1. orthorhombic Rb$_{2}$Ag$_{2}$HfSe$_{4}$ (space group #21): MACE-MPA-0 (machine-learned potential) modulus of rigidity (Hill average) 9.32 GPa, Young's modulus E in the Hill approximation 24.23 GPa, Poisson's ratio from the Hill-averaged bulk and shear moduli 0.300, longitudinal wave speed c$_{L}$ in a polycrystal 2.520 km s⁻¹, transverse sound velocity v$_{t}$ of the polycrystalline aggregate 1.347 km s⁻¹, Debye temperature Θ$_{D}$ from the average sound velocity 141.6 K
2. orthorhombic BaSeI (space group #71): PET-MAD-S 1.6 (machine-learned potential) modulus of rigidity (Hill average) 8.46 GPa, Young's modulus E in the Hill approximation 21.92 GPa, Poisson's ratio from the Hill-averaged bulk and shear moduli 0.296, longitudinal wave speed c$_{L}$ in a polycrystal 2.527 km s⁻¹, transverse sound velocity v$_{t}$ of the polycrystalline aggregate 1.360 km s⁻¹, Debye temperature Θ$_{D}$ from the average sound velocity 130.5 K
3. cubic IrCo$_{7}$ (space group #225): SevenNet-0 (machine-learned potential) modulus of rigidity (Hill average) 48.14 GPa, Young's modulus E in the Hill approximation 131.7 GPa, elastic tensor component C$_{11}$ 197.9 GPa, elastic tensor component C$_{12}$ 149.4 GPa, elastic tensor component C$_{44}$ 75.98 GPa, Poisson's ratio from the Hill-averaged bulk and shear moduli 0.367
4. orthorhombic RuF2Cl2 (space group Cmmm), with the lattice vectors of RuF2Br2: rVV10 modulus of rigidity (Hill average) 8.66 GPa, Young's modulus E in the Hill approximation 19.97 GPa, largest single-site spin moment (m$_{max}$) 1.213 Bohr magnetons, Poisson's ratio from the Hill-averaged bulk and shear moduli 0.153